Calculations on argon interstitial migration in Mo in Im-3m (at the highest saddle for diffusion in three dimensions, Ar next to 5 Mo) with DFT (r2SCAN) yield a shortest Ar-Mo distance of 2.19 Å, a distance of Ar from the nearest ideal Mo site of 1.60 Å and a length of Ar's hop of 1.12 Å.